Li2CaGeO4 (I-42m), (100) surface, 7.7 Å film by PBEsol -> mean distance to the nearest neighbour 1.869 Å, distance between the film's outermost nuclei 7.090 Å, shortest distance between two atoms 1.747 Å
CrCuS2 (#160) by PBEsol -> lattice constant a 3.460 Å, lattice constant c 18.10 Å, density 4.768 g/cm³, mean distance to the nearest neighbour 2.257 Å, shortest distance between two atoms 2.176 Å; vs observed: a = 3.492, c = 18.87 Å